## ZrIrCoAl [F-43m]
GGA-PBEsol results
elastic constant C12: 162.2 GPa
elastic constant C44: 95.50 GPa
largest spin moment on one atom: 0.944 μB
Poisson's ratio (Hill average): 0.330
longitudinal speed of sound in a polycrystal: 5.375 km/s
transverse speed of sound in a polycrystal: 2.710 km/s

## Na2ScCl5 [P4/mmm]
r²SCAN results
volume: 29.4 Å³/atom

## Nb6Cr [C2/m, monoclinic], uniaxial strain ε = -1% along [100]
HSE12s results
density of states within about 0.2 eV of the Fermi level: 0.914 states/eV per atom
energy relative to the unstrained cell: 0.841 meV/atom
uniaxial stress, positive in tension: -1.413 GPa

## MnFe2Ni [I4/mmm, tetragonal], +2% biaxial strain parallel to (001)
GGA-PBEsol results
remark: doubtful; without LO-TO splitting
top optical phonon: 259 cm-1

## Ba3IrO6 [C2/m]
optB86b-vdW results
remark: not the ground state; doubtful: it includes the strain energy of another functional's geometry
energy of formation: -2.24 eV/atom

## ZrTiSi [P4/nmm, tetragonal]
PBEsol+DMFT results
largest lasting moment of a d shell in the paramagnet: 0.296 μB
largest instantaneous moment of a d shell: 1.655 μB
mass enhancement of the quasiparticles: 1.233

## ordered Cs2Sr2As0.5P0.5Bi [I4mm, tetragonal]
r2SCAN+SOC results
energy of formation: -0.92 eV/atom

## Li2CdTiO4 [I-4, tetragonal]
PBEsol+U results
mean electronic relative permittivity: 3.746
long-wavelength refractive index (mean over directions): 1.935
birefringence (extraordinary less ordinary index): 0.071